Computed values

HSE06 on r2SCAN+rVV10 geometries predicts that an isolated slab with 6 metal-atom layers built from bulk P42/nmc HfO₂ in the (001) orientation (Miller indices referred to a 3.6 × 3.6 × 5.2 Å cell, under +3% biaxial strain, clean surfaces) (remark: not checked against measurements; it may have no barrier to the lower form; only metastable; the k-mesh can miss a band edge) has an ionisation energy (mean of both faces) of 8.12 eV, an electron affinity (mean of both faces) of 2.61 eV and a calculated band gap (counting any surface states) of 5.51 eV.
r2SCAN+rVV10 predicts that a freestanding (001)-oriented ZrO₂ thin film 6 cation layers thick, cut from the ferroelectric orthorhombic Pca2_1 phase (1×2 slab, polar c axis, OH⁻ and H⁺ adsorbed on the positive and negative faces respectively (2 each), 2 La-for-Zr substitution and 1 O vacancy, counts per 53 Å² cell, dopants mid-slab) (remark: not checked against measurements; the doped film is only metastable; sensitive to the arrangement of H; the k-mesh can miss a band edge) has an ionisation energy (polarization's positive face) of 6.46 eV, an ionisation energy (polarization's negative face) of 7.01 eV, an electron affinity (polarization's positive face) of 2.54 eV, an electron affinity (polarization's negative face) of 3.09 eV and a calculated band gap (counting any surface states) of 3.92 eV.
r2SCAN+rVV10 predicts that a free-standing (001) slab of monoclinic (P21/c) ZrO₂ with 6 cation layers ((2×1) slab cell, clean, 1 Ta-for-Zr and 1 N-for-O substitutions per 54 Å² surface unit cell, dopants at the slab centre) (remark: not checked against measurements; the k-mesh can miss a band edge) has an ionisation energy (face with the higher vacuum level) of 8.06 eV, an ionisation energy (face with the lower vacuum level) of 7.89 eV, an electron affinity (face with the higher vacuum level) of 4.04 eV, an electron affinity (face with the lower vacuum level) of 3.87 eV and a calculated band gap (counting any surface states) of 4.02 eV.
HSE06 on r2SCAN+rVV10 geometries gives an isolated slab with 6 metal-atom layers built from bulk P42/nmc Hf₀.₅Zr₀.₅O₂ in the (001) orientation (alternating Hf/Zr planes, 2 Cl substituting for each of 1 O per 26 Å² per side, indexed to a 3.6 × 3.6 × 5.2 Å cell) (remark: this method missed its lab check; it may have no barrier to the lower form; only metastable; the k-mesh can miss a band edge) an ionisation energy (from the bulk band edge, mean of both faces) of 10.02 eV.
r2SCAN+rVV10 predicts that a free-standing (110) film of 4 cation layers cut from α-PbO2-type (Pbcn) TiO2 (indexed on a 4.5 × 5.5 × 4.9 Å cell, with 2 HF taken up on each face per 35 Å² cell) (remark: the same calculation in HSE06 missed its lab check; sensitive to the arrangement of H; the k-mesh can miss a band edge) has an ionisation energy (from the bulk band edge, mean of both faces) of 8.09 eV.
r2SCAN+rVV10 gives a free-standing (111) film of 6 cation layers cut from monoclinic (P21/c) HfO2 (bare, doped with 2 La for Hf and 1 O vacancy per 49 Å² cell, dopants in the outermost cation layer) (remark: not checked against measurements; the k-mesh can miss a band edge) an ionisation energy (face near the dopants) of 6.37 eV, an ionisation energy (far face) of 7.00 eV, an electron affinity (face near the dopants) of 2.02 eV, an electron affinity (far face) of 2.64 eV and a calculated band gap (counting any surface states) of 4.36 eV.
one-shot HSE06 on r2SCAN+rVV10 orbitals and geometries predicts that a free-standing (001) slab of monoclinic (P21/c) HfO₂ with 6 cation layers (unpassivated slab, 2×1 in-plane supercell, 1 Ce in place of Hf per 53 Å², dopants in the outermost cation plane) (remark: not checked against measurements; the k-mesh can miss a band edge) has an ionisation energy (face near the dopants) of 7.45 eV, an ionisation energy (far face) of 8.17 eV, an electron affinity (face near the dopants) of 3.27 eV, an electron affinity (far face) of 3.99 eV and a calculated band gap (counting any surface states) of 4.17 eV.
r2SCAN+rVV10 predicts that a free-standing (001) slab of monoclinic (P21/c) HfO₂ with 6 cation layers ((2×1) surface supercell, unpassivated, 1 Ta_Hf + 1 N_O per 53 Å², dopants in the top cation layer) (remark: not checked against measurements; the k-mesh can miss a band edge) has an ionisation energy (face near the dopants) of 6.93 eV, an ionisation energy (far face) of 7.34 eV, an electron affinity (face near the dopants) of 3.20 eV, an electron affinity (far face) of 3.61 eV and a calculated band gap (counting any surface states) of 3.73 eV.
one-shot HSE06 on r2SCAN+rVV10 orbitals and geometries gives a free-standing (-111) slab of monoclinic (P21/c) Hf₀.₅Zr₀.₅O₂ with 6 cation layers (Hf and Zr in alternate planes, 2×1 cell, bare, doped with 2 La for Hf and 1 O vacancy per 88 Å² cell, dopants in the second cation layer) (remark: not checked against measurements; the k-mesh can miss a band edge) an ionisation energy (face near the dopants) of 7.40 eV, an ionisation energy (far face) of 7.57 eV, an electron affinity (face near the dopants) of 2.64 eV, an electron affinity (far face) of 2.81 eV and a calculated band gap (counting any surface states) of 4.76 eV.
one-shot HSE06 on r2SCAN+rVV10 orbitals and geometries predicts that a free-standing (101) film of 6 cation layers cut from tetragonal (P42/nmc) ZrO2 (indexed on a 3.6 × 3.6 × 5.2 Å cell, bare, doped with 2 Dy for Zr and 1 O vacancy per 45 Å² cell, dopants in the outermost cation layer) (remark: not checked against measurements; the k-mesh can miss a band edge; 4f levels left out) has an ionisation energy (face near the dopants) of 7.34 eV, an ionisation energy (far face) of 7.80 eV, an electron affinity (face near the dopants) of 1.94 eV, an electron affinity (far face) of 2.40 eV and a calculated band gap (counting any surface states) of 5.40 eV.
r2SCAN+rVV10 predicts that a (111)-cut slab of cubic ZrO₂ (P-43m) with 5 cationic layers and vacuum on both sides (-4.5% biaxial in-plane strain, bare slab, symmetry-preserving) (remark: not checked against measurements; keeps its phase only while its symmetry is held; the k-mesh can miss a band edge) has an ionisation energy (polarization's positive face) of 7.64 eV, an ionisation energy (polarization's negative face) of 7.27 eV, an electron affinity (polarization's positive face) of 3.24 eV, an electron affinity (polarization's negative face) of 2.87 eV and a calculated band gap (counting any surface states) of 4.40 eV.
one-shot HSE06 on r2SCAN+rVV10 orbitals and geometries gives a free-standing (010) film of 10 cation layers cut from θ (C2/m) Al2O3 (indexed on a 11.8 × 2.9 × 5.6 Å cell, with 3 HF taken up on each face per 64 Å² cell) (remark: not checked against measurements; sensitive to the arrangement of H; the k-mesh can miss a band edge) an ionisation energy (mean of both faces) of 9.13 eV, an electron affinity (mean of both faces) of 2.86 eV and a calculated band gap (counting any surface states) of 6.27 eV.
r2SCAN+rVV10 gives a free-standing (001) film of 6 cation layers cut from polar orthorhombic (Pca21) ZrO2 (polar axis c, 1×2 cell, with 2 × (OH⁻ added on the positive face and H⁺ added on the negative face), doped with 2 In for Zr and 1 O vacancy per 53 Å² cell, dopants in the middle layers) (remark: not checked against measurements; sensitive to the arrangement of H; the k-mesh can miss a band edge) an ionisation energy (polarization's positive face) of 6.59 eV, an ionisation energy (polarization's negative face) of 7.03 eV, an electron affinity (polarization's positive face) of 2.59 eV, an electron affinity (polarization's negative face) of 3.03 eV and a calculated band gap (counting any surface states) of 4.00 eV.
one-shot HSE06 on r2SCAN+rVV10 orbitals and geometries predicts that a wurtzite AlN (0001) slab model (space group P63mc, 7 cation layers, no substrate) (2×2 periodicity with 3 × (OH⁻ on the positive-polarization face + H⁺ on the negative-polarization face), Lu_Al doping of 1 per 33 Å² cell in the middle layers) (remark: not checked against measurements; sensitive to the arrangement of H; the k-mesh can miss a band edge; 4f levels left out) has an ionisation energy (polarization's positive face) of 6.02 eV, an ionisation energy (polarization's negative face) of 4.29 eV, an electron affinity (polarization's positive face) of 2.55 eV, an electron affinity (polarization's negative face) of 0.82 eV and a calculated band gap (counting any surface states) of 3.47 eV.
r2SCAN+rVV10 predicts that a freestanding rutile-type SnO₂ (P42/mnm) nanosheet with (110) faces and a thickness of 4 cation layers (1 O per face swapped for 2 F each, both faces, 2×1 cell of area 43 Å²) (remark: not checked against measurements; the k-mesh can miss a band edge) has an ionisation energy (mean of both faces) of 8.69 eV, an electron affinity (mean of both faces) of 7.05 eV and a calculated band gap (counting any surface states) of 1.64 eV.
r2SCAN+rVV10 predicts that an isolated (110)-oriented GaN slab with 10 cation planes, cut from the F-43m zinc blende structure (indices based on a 4.5 × 4.5 × 4.5 Å unit cell, 2×2 supercell, coverage of 3 H₂O per 57 Å² on each side) (remark: not checked against measurements; sensitive to the arrangement of H; the k-mesh can miss a band edge) has an ionisation energy (mean of both faces) of 5.79 eV, an electron affinity (mean of both faces) of 3.66 eV and a calculated band gap (counting any surface states) of 2.13 eV.
one-shot HSE06 on r2SCAN+rVV10 orbitals and geometries gives a freestanding (111)-oriented cubic fluorite CeO₂ (Fm-3m) film 6 cation layers thick ((1×2) surface supercell, unpassivated, 2 Gd_Ce + 1 V_O per 102 Å², dopants in the top cation layer) (remark: not checked against measurements; the k-mesh can miss a band edge; 4f levels left out) an ionisation energy (face near the dopants) of 6.82 eV and an ionisation energy (far face) of 7.13 eV.
HSE06 on r2SCAN+rVV10 geometries gives a free-standing (11-20) film of 7 cation layers cut from hexagonal (P-3m1) La2O3 (indexed on a 3.9 × 3.9 × 6.1 Å cell, bare) (remark: not checked against measurements; the k-mesh can miss a band edge) an ionisation energy (mean of both faces) of 4.64 eV, an electron affinity (mean of both faces) of 0.86 eV and a calculated band gap (counting any surface states) of 3.78 eV.
one-shot HSE06 on r2SCAN+rVV10 orbitals and geometries gives a free-standing (001) film of 10 cation layers cut from α-PbO2-type (Pbcn) GeO2 (indexed on a 4.3 × 5.3 × 4.8 Å cell, bare) (remark: not checked against measurements; the k-mesh can miss a band edge) an ionisation energy (mean of both faces) of 9.94 eV and an electron affinity (mean of both faces) of 5.81 eV.
one-shot HSE06 on r2SCAN+rVV10 orbitals and geometries predicts that a freestanding (100)-oriented ZrO₂ thin film 6 cation layers thick, cut from the ferroelectric orthorhombic Pca2_1 phase (P ∥ c, bare 1×2 surface cell (51 Å²), 1 Ce_Zr in the middle of the film) (remark: not checked against measurements; the doped film is only metastable; the k-mesh can miss a band edge) has an ionisation energy (face with the higher vacuum level) of 8.34 eV, an ionisation energy (face with the lower vacuum level) of 8.28 eV, an electron affinity (face with the higher vacuum level) of 3.63 eV, an electron affinity (face with the lower vacuum level) of 3.57 eV and a calculated band gap (counting any surface states) of 4.72 eV.
r2SCAN+rVV10 predicts that a freestanding (100)-oriented HfO₂ thin film 6 cation layers thick, cut from the ferroelectric orthorhombic Pca2_1 phase (c-axis polarization, clean 1×2 cell, 1 substitutional Al on Hf and 1 substitutional F on O per 51 Å² cell, dopants in the second layer of cations) (remark: not checked against measurements; includes a lasting rearrangement of the host; the k-mesh can miss a band edge) has an ionisation energy (face near the dopants) of 8.08 eV, an ionisation energy (far face) of 7.67 eV, an electron affinity (face near the dopants) of 3.78 eV, an electron affinity (far face) of 3.37 eV and a calculated band gap (counting any surface states) of 4.30 eV.
one-shot HSE06 on r2SCAN+rVV10 orbitals and geometries predicts that a free-standing (111) film of 6 cation layers cut from polar orthorhombic (Pca21) ZrO2 (polar axis c, with 1 × (OH⁻ added on the positive face and H⁺ added on the negative face), doped with 1 Sr for Zr and 1 O vacancy per 46 Å² cell, dopants in the outermost cation layer at the polarization's negative face) (remark: not checked against measurements; includes a lasting rearrangement of the host; sensitive to the arrangement of H; the k-mesh can miss a band edge) has an ionisation energy (polarization's positive face) of 7.29 eV, an ionisation energy (polarization's negative face) of 6.06 eV, an electron affinity (polarization's positive face) of 2.12 eV, an electron affinity (polarization's negative face) of 0.90 eV and a calculated band gap (counting any surface states) of 5.16 eV.
one-shot HSE06 on r2SCAN+rVV10 orbitals and geometries predicts that a freestanding (001)-oriented Hf₀.₅Zr₀.₅O₂ thin film 6 cation layers thick, cut from the ferroelectric orthorhombic Pca2_1 phase (polar axis c, Hf and Zr in alternate planes, 1×2 cell, with 2 × (OH⁻ added on the positive face and H⁺ added on the negative face), doped with 1 Y for Hf and 1 interstitial H per 53 Å² cell, dopants in the outermost cation layer at the polarization's negative face) (remark: not checked against measurements; sensitive to the arrangement of H; the k-mesh can miss a band edge) has an ionisation energy (polarization's positive face) of 7.59 eV, an ionisation energy (polarization's negative face) of 6.38 eV, an electron affinity (polarization's positive face) of 2.34 eV, an electron affinity (polarization's negative face) of 1.13 eV and a calculated band gap (counting any surface states) of 5.25 eV.
one-shot HSE06 on r2SCAN+rVV10 orbitals and geometries gives a freestanding (111)-oriented Hf₀.₅Zr₀.₅O₂ thin film 6 cation layers thick, cut from the ferroelectric orthorhombic Pca2_1 phase (polar axis c, Hf and Zr in alternate planes, with 1 × (OH⁻ added on the positive face and H⁺ added on the negative face), doped with 2 Gd for Hf and 1 O vacancy per 45 Å² cell, dopants in the middle layers) (remark: not checked against measurements; the doped film is only metastable; sensitive to the arrangement of H; the k-mesh can miss a band edge; 4f levels left out) an ionisation energy (polarization's positive face) of 7.35 eV, an ionisation energy (polarization's negative face) of 6.33 eV, an electron affinity (polarization's positive face) of 2.37 eV, an electron affinity (polarization's negative face) of 1.35 eV and a calculated band gap (counting any surface states) of 4.98 eV.
one-shot HSE06 on r2SCAN+rVV10 orbitals and geometries gives a free-standing (101)-oriented anatase TiO₂ film (I41/amd, 6 cation layers thick) (p(2×1), clean surfaces, 1 Y on Ti sites plus 1 H interstitial per 39 Å², dopants in the central layers) (remark: not checked against measurements; the k-mesh can miss a band edge) an ionisation energy (face with the higher vacuum level) of 8.37 eV and an ionisation energy (face with the lower vacuum level) of 8.24 eV.
one-shot HSE06 on r2SCAN+rVV10 orbitals and geometries gives a free-standing (001) film of 6 cation layers cut from monoclinic (P21/c) HfO2 (2×1 cell, bare, doped with 2 In for Hf and 1 O vacancy per 53 Å² cell, dopants in the middle layers) (remark: not checked against measurements; the k-mesh can miss a band edge) an ionisation energy (face with the higher vacuum level) of 8.18 eV, an ionisation energy (face with the lower vacuum level) of 7.67 eV, an electron affinity (face with the higher vacuum level) of 4.10 eV, an electron affinity (face with the lower vacuum level) of 3.59 eV and a calculated band gap (counting any surface states) of 4.08 eV.